Computed values

Crystal & Symmetry & System & Functional & Remark & Result \\
\hline
SrLaZnTaO₆ & Pc & - & HSE & - & calculated minimum direct band gap 5.67 eV; D_calc 7.35 g/cc; formation energy ΔE_cp relative to the most competing phases 10 meV atom⁻¹ \\
Hf₂₆C & Im-3m & - & r²SCAN & the magnetic order is undecided & maximum local magnetic moment 0.06 μB; saturation magnetization 0.02 T; spin polarization ratio at the Fermi energy (absolute value) 1 % \\
MgTe & P-3m1 & - & r2SCAN+rVV10 & - & net magnetization 0.00 μB per atom \\
wurtzite-derived Zn₂SbN₃(100) & - & slab: large & the study of adsorption in HSE06+D4 (starting from r2SCAN+rVV10's structures) & - & ΔE_ads of O (HSE06-D4) 2.64 eV; ΔE_ads of S (HSE06-D4) 0.10 eV; E_ads(O) − E_ads(S) (HSE06+D4) 2.54 eV \\